DFT results

Calculations on tris(acetylacetonato)iridium adsorbed on a full inhibitor layer of (dimethylamino)trimethylsilane (bound by SiMe3(NMe2) + H* → SiC3H9* + C2H7N; 0.7 per nm²) on methylated amorphous SiO$_2$ with 2.8 × 10¹⁴ Si-CH$_3$/cm² and 1.4 × 10¹⁴ OH/cm² (SiOCH model) (1.45 nm² cell) with transition-state theory on rev-vdW-DF2//r²SCAN+rVV10 (remark: not checked against measurements; crowded by its periodic images; one patch of a glass that a learned potential made; the slab may have a lower form; with estimated vibrations) yield an Arrhenius activation energy of molecular desorption at 250 °C of 0.78 eV, a log10[k$_{des}$,mol (s⁻¹)] at 150 °C of 9.6, a log10[k$_{des}$,mol (s⁻¹)] at 250 °C of 11.4 and a log10[k$_{des}$,mol (s⁻¹)] at 350 °C of 12.6.